DFT results

compound, space group, system, method, remark, E_surf [J/m^2]
CaIn10O16, #160, (0001) surface, DFT (r2SCAN), -, 0.8
Bi4(P2Se6)3, #2, (001) surface, r2SCAN+rVV10, -, 0.2
ZnGa2GeN4, #31, (230) surface, DFT (r2SCAN), -, 1.8
Mg3Au2, #139, (107) surface, DFT (r2SCAN), -, 0.9
Li2Ti4O9, P-3c1, (0001) surface, DFT (r2SCAN), -, 1.1
LaNi2In2, P4/nmm, "(104) surface, no spin", DFT (r2SCAN), -, 1.1
TaCr2, #194, "(10-12) surface, non-spin-polarized", DFT (r2SCAN), -, 3.5
LuFe4B, #191, (11-20) surface, DFT (r2SCAN), -, 2.4
Sc2Cu17, #166, (21-31) surface, DFT (r2SCAN), -, 1.6
Sc3Ni4Si4, #71, "(121) surface, non-spin-polarized", r2SCAN+rVV10, -, 1.9
Fe3Ni13, #187, (0001) surface, DFT (r2SCAN), -, 2.1
K2VTe3O12, R-3m, (01-12) surface, DFT (r2SCAN), -, 0.8
Sr3Ta2O8, #166, (11-23) surface, DFT (r2SCAN), -, 0.7
YTe5, #63, (041) surface, r2SCAN+D4, -, 0.2
In2AsP, #115, (112) surface, r2SCAN+rVV10, -, 0.8
Cs3BP2, #15, (001) surface, DFT (r2SCAN), -, 0.2
Zr3O, #65, (100) surface, DFT (r2SCAN), -, 1.9
As2S5, #56, (001) surface, DFT (r2SCAN), -, 0.0
La2TeS2, P-3m1, (01-11) surface, r2SCAN+rVV10, -, 0.6
NbSi, Cmcm, (112) surface, DFT (r2SCAN), -, 1.8
HoCd3Pb, #65, (010) surface, DFT (r2SCAN), -, 0.7
Co19Si8B4, #5, (111) surface, DFT (r2SCAN), -, 2.4
CaCu4In, #216, (111) surface, DFT (PBEsol), -, 1.2
CsGaO2, #227, (331) surface, DFT (r2SCAN), perhaps lowered by a distortion, 0.8